Crystal & Case & Functional & Remark & Result \\
\hline
Ge dangling bond back-bonded to three Ge atoms near the Al$_2$O$_3$/Ge(001) interface & 0.6 Å into the Ge from interface 2, the lower (001) face of Ge against Al2O3, total charge 0, reaction: Ge• + H2 → Ge-H + H & LC-ωPBE + transition-state theory with a kT/h prefactor & one path at one site in one model; the released atom ends up bonded, not free; an end point may not be fully relaxed; not checked against measurements & log10(k$_f$/s⁻¹) with zero-point energy correction at 125 °C -1.0; log10(k$_f$/s⁻¹) with zero-point energy correction at 400 °C 4.9 \\
ruthenium (0001) (clean starting surface, added chlorine coverage 1.3 nm⁻²) & recoil ejection of Cl from the surface, outermost Cl atom with 3 Cl-Ru bonds to the surface, recoil along the outward surface normal, 0.76 nm² cell, 0 K & r2SCAN molecular dynamics & this method missed its lab check on differences between elements' cohesive energies & threshold recoil energy 3.94 eV; recoil threshold in units of the frozen-atom removal energy 1.01 \\
gaseous SnMe3Et & name: ethyltrimethyltin & ωB97M-V//ωB97X-D3(BJ) & not checked against measurements & vertical ionization energy 9.16 eV; adiabatic ionization potential 8.13 eV \\
germanium (Ge) & Ni$_\text{i}$ & DD-RSH-CAM & this charge state isn't settled & nearest-neighbour distance d$_{NN}$ of Ni (neighbour: Ge), charge +1 2.42 Å \\
Na atom dissolved interstitially in amorphous Ta$_{36}$Si$_{14}$N$_{50}$ & largest-void insertion with ionic relaxation, mean of the per-site values & PBEsol on r2SCAN geometries & the same calculation in r2SCAN missed its lab check; a learned potential made the glass; the glass settled further at some sites; other atoms move most in some hops; single hops understate the barrier to diffusion & minimum migration energy for one hop 2.26 eV; solution energy at the easiest hop's saddle against bulk Na 2.01 eV \\
amorphous WO3 with 4.1 OH per nm² (a model of tungsten's native oxide) versus methylated amorphous SiO2 (a model of SiOCH), with 2.8 Si-CH3 and 1.4 OH per nm² & initial uptake of bis(ethylcyclopentadienyl)ruthenium with no inhibitor, partial pressure of the precursor: 10 Pa & transition-state theory on HSE06-D3(BJ)//r2SCAN+rVV10 (no better than guessing on published processes) & r2SCAN+rVV10 missed its lab check on sticking probabilities; first steps on ideal surfaces, not a film's selectivity; one patch of a glass that a learned potential made; the slab may have a lower form; this approach missed its lab check on selectivity; uptake on SiOCH may be too high; uptake on oxidised W may be too low & log₁₀(r(oxidised W)/r(SiOCH)), T = 250 °C 10.9; log₁₀(r(oxidised W)/r(SiOCH)), T = 350 °C 9.3 \\
gaseous GeCl3(NC4H8) & name: trichloro(pyrrolidino)germane & ωB97X-D3(BJ) & - & ZPE correction 3.407 eV \\
amorphous Al2O3 with 7.2 OH per nm² & reaction O-H* + MoOF4 → O-MoOF3* + HF at a full inhibitor layer of acetic acid (bound by AcOH + OH* → C2H3O2* + H2O; 5.4 per nm²), less one molecule per cell,, 1.11 nm² cell, gas at 10 Pa & transition-state theory on r2SCAN+rVV10 & not checked against measurements; one patch of a glass that a learned potential made; the reference layer relaxed to a lower form; the slab has a lower form; with estimated vibrations & lg(r$_{net}$ / s⁻¹) per site, competing pathways excluded, T = 250 °C -5.5; lg(r$_{net}$ / s⁻¹) per site, competing pathways excluded, T = 400 °C -4.5; lg(r$_{net}$ / s⁻¹) per site, competing pathways excluded, T = 550 °C -3.8 \\